| Crystal | Symmetry | Method | Result |
|---|---|---|---|
| Sr3Ca3SnS8 (strontium calcium tin sulfide) | R-3m | r²SCAN+rVV10 | mean Bader basin volume (Sr) 18.7 Å³; mean Bader basin volume (Ca) 13.6 Å³; mean Bader basin volume (Sn) 15.1 Å³; mean Bader basin volume (S) 34.1 Å³ |
| MnTa2Se4 | C2/m | HSE | computed band gap 0.00 eV |